DFT results

cubic perovskite potassium niobium oxide, at 16 GPa by DD-r2SCANH => computed energy gap 3.53 eV
cubic indium(III) nitride, at 10 GPa by rSCAN (remark: doubtful: the gap is so narrow that the bands may be crossed or inverted) => computed energy gap 0.06 eV [observed: InN (zincblende, F-43m) at ambient pressure: band gap = 0.61 eV (direct)]
Tl4SSe in C2/m, -1.6% biaxial strain in the (010) plane by HSE03 => computed energy gap 0.00 eV
ZrTaMo2S8 in Pmm2, +2% biaxial strain in the (010) plane by LDA => computed energy gap 0.00 eV
Co7Fe in No. 69 by r²SCAN => computed energy gap 0.00 eV
In2TlNaCl4 in No. 10 by PBEsol => computed energy gap 1.32 eV
Rh5Ni3 in I-4m2, on the lattice of Co5Ni3 by HSEsol => computed energy gap 0.00 eV
Cu3Pt4Mn2Fe3 in No. 10 by HSE06 => computed energy gap 0.00 eV
Bi3SbS2Te4 in No. 160 by TPSSh => computed energy gap 1.04 eV
Ga12Zr in No. 225 by HSE06 => computed energy gap 0.00 eV
AlMn4Hf3 in No. 166 by LAK => computed energy gap 0.00 eV
CdBe4S5 in No. 156 by HSE06 => computed energy gap 2.12 eV
TiMn2ZnO6 in No. 146, -1.5% biaxial strain parallel to (0001) by HSE06 => computed energy gap 2.66 eV
ZnCd2Mg2S5 in No. 1 by sX-LDA => computed energy gap 2.61 eV
LuScMn4C4 in F222, +2.4% biaxial strain in the (001) plane by HSE06 => computed energy gap 0.00 eV
Au4TeSeS6 in No. 1, at the lattice parameters of Ag4TeSeS6 by WC => computed energy gap 0.91 eV